Co5PdNi (Cm), -1% biaxial strain in the (001) plane | PBE | longest distance from Pd to its first shell of neighbours: 2.621 Å | strain normal to the (001) plane: 1.129 %